DFT results

transition-state theory on r²SCAN+rVV10 (no better than guessing on published processes) predicts that the initial uptake of tricarbonyl(trimethylenemethane)ruthenium after the inhibitor acetylacetone (enol) (100 Pa; a full layer wherever it stays) on bare Mo(110) surface relative to amorphous SiO$_{2}$ with 4.1 OH nm⁻² (precursor pressure at the surface 10 Pa) (remark: this method missed its lab check on sticking probabilities; first steps on ideal surfaces, not a film's selectivity; one patch of a glass that a learned potential made; the limits are for a further step that takes 1 s or no time; the reference surface relaxed to a lower form; the slab has a lower form; this approach missed its lab check on selectivity; uptake on Mo(110) may be too high) has a lower limit of log10 r$_{uptake}$(Mo(110)) − log10 r$_{uptake}$(SiO$_{2}$) at 250 °C of -21.0, a lower limit of log10 r$_{uptake}$(Mo(110)) − log10 r$_{uptake}$(SiO$_{2}$) at 350 °C of -17.8, an upper estimate of log10 of the uptake rate on Mo(110) relative to SiO$_{2}$ at 250 °C of -19.5 and an upper estimate of log10 of the uptake rate on Mo(110) relative to SiO$_{2}$ at 350 °C of -14.5.